First-principles data

DFT (r2SCAN) run on an O vacancy with added 2 H near the interface of orthorhombic Hf0.5Zr0.5O2(100) on amorphous SiO2, 0.6 Å into the amorphous SiO2 from interface 1 (remark: one site in one model; the passivant doesn't stay bonded at the defect; includes a wider rearrangement of the stack; the same calculation in HSE06 missed its lab check) finished: transition level above valence band of orthorhombic Hf0.5Zr0.5O2 (+4/+2) = 2.22 eV